Calculated properties

With PBEsol on r2SCAN+rVV10 geometries, we obtain for a free-standing (100) nanosheet of β-Ga<sub>2</sub>O<sub>3</sub> (C2/m) containing 6 layers of cations (indexed on a 12.2 × 3.0 × 5.8 Å cell, 2×1 cell, bare, doped with 1 Sc for Ga per 35 Å² cell, dopants in the outermost cation layer) (remark: not checked against measurements) a solution energy (taking up bixbyite Sc2O3 and giving off β-Ga2O3) of 0.155 eV per Sc and a change on doping in the vacuum-level step (face near the dopants minus far face) of -0.31 eV.
With r2SCAN+rVV10, we obtain for an unsupported 6-cation-layer ZrO<sub>2</sub> (-111) slab cleaved from the monoclinic P21/c phase (bare, doped with 2 Sc for Zr and 1 O vacancy per 44 Å² cell, dopants in the second cation layer) (remark: not checked against measurements; includes a move of the O vacancy to the surface) a solution energy (taking up bixbyite Sc2O3 and giving off monoclinic ZrO2) of 0.435 eV per Sc and a change on doping in the vacuum-level step (face near the dopants minus far face) of -0.63 eV.